First-principles data

Ir1 K1 S2 (space group R-3m, #166), (11-20) slab, film thickness 3.7 Å / r²SCAN+D3(BJ) / surface energy 0.87 J/m²
Cu2 Pd3 (space group P4/mmm, #123), (0 0 1) slab, film thickness 9.0 Å / HSE (remark: doubtful: it includes the strain energy of another functional's geometry) / surface energy 1.44 J/m²
VMo4 (space group C2/m), (001) surface, 5.3 Å film / r²SCAN / surface energy 3.30 J/m²
N4 Nb2 W1 Zr1 (space group P3m1, #156), (11-20) slab, film thickness 5.9 Å / optPBE-vdW (remark: doubtful: it includes the strain energy of another functional's geometry) / surface energy 2.27 J/m²
MgSc3Ni2 (space group P4/mmm), (101) surface, 9.1 Å film / GGA-PBEsol / surface energy 1.65 J/m²
Mg3YZn3 (space group P63/m), (0001) surface, 11.4 Å film / N12-SX (remark: doubtful: it includes the strain energy of another functional's geometry) / surface energy 1.20 J/m²
Ag1 Ba2 Sr1 (space group R3m, #160), (11-20) slab, film thickness 6.8 Å / HISS (remark: doubtful: it includes the strain energy of another functional's geometry) / surface energy 0.36 J/m²
Mg3La2Co2 (space group C2/m), (100) surface, 5.0 Å film / MACE-MPA-0 (machine-learned potential) / surface energy 0.56 J/m²
Al1 Mo1 Ti1 W1 (space group F-43m, #216), (1 1 0) slab, film thickness 8.8 Å / PET-OMAD-S (machine-learned potential) / surface energy 2.26 J/m²
BaV2F6 (space group P-31m), (11-20) surface, 11.0 Å film / HSE (remark: not the ground state) / surface energy 0.63 J/m²
As2 Mg1 O6 (space group P-31m, #162), (11-20) slab, film thickness 4.8 Å / LDA (remark: doubtful: it includes the strain energy of another functional's geometry) / surface energy 1.61 J/m²
Ca1 Pt3 Si1 (space group I4mm, #107), (1 0 0) slab, film thickness 6.0 Å / r²SCAN / surface energy 1.47 J/m²
C1 N1 Ta4 (space group C2/m, #12), (0 1 0) slab, film thickness 6.2 Å / HSE (remark: doubtful: it includes the strain energy of another functional's geometry) / surface energy 3.53 J/m²
Ag2 Cu2 In1 (space group R-3m, #166), (10-11) slab, film thickness 10.0 Å / r²SCAN / surface energy 0.53 J/m²
Pd1 Ta2 (space group Fmmm, #69), (1 0 0) slab, film thickness 12.7 Å / HSE12 (remark: doubtful: it includes the strain energy of another functional's geometry) / surface energy 2.71 J/m²
BaMg5Pt2 (space group Immm), (010) surface, 8.2 Å film / vdW-DF-C09 (remark: doubtful: it includes the strain energy of another functional's geometry) / surface energy 1.02 J/m²
ordered Ta$_{3}$W$_{0.5}$Mo$_{0.5}$ (space group I4/mmm, #139), (1 0 0) slab, film thickness 11.4 Å / EAM (force field) / surface energy 2.05 J/m²
indium monobismuthide (space group P-6m2, #187), (11-20) slab, film thickness 15.4 Å / optPBE-vdW (remark: doubtful: it includes the strain energy of another functional's geometry) / surface energy 0.39 J/m²
C1 Ge1 Si2 (space group C2, #5), (1 0 0) slab, film thickness 12.0 Å / MACE-MPA-0 (machine-learned potential) / surface energy 0.93 J/m²
In2AlSb3 (space group Cm), (010) surface, 11.5 Å film / HSE (remark: doubtful: it includes the strain energy of another functional's geometry) / surface energy 0.32 J/m²
Pt2 Ru1 Sc3 (space group P4/mmm, #123), (1 1 0) slab, film thickness 9.3 Å / HSE (remark: doubtful: it includes the strain energy of another functional's geometry) / surface energy 1.67 J/m²
S6 Sc5 Y1 (space group C2/m, #12), (0 1 0) slab, film thickness 11.0 Å / r²SCAN / surface energy 1.06 J/m²
Ba2 Pd1 Pt1 (space group P2$_{1}$/m, #11), (1 0 0) slab, film thickness 11.4 Å / WC (remark: doubtful: it includes the strain energy of another functional's geometry) / surface energy 0.79 J/m²
Co3 Ga4 (space group R-3m, #166), (0001) slab, film thickness 6.4 Å / LDA (remark: doubtful: it includes the strain energy of another functional's geometry) / surface energy 1.69 J/m²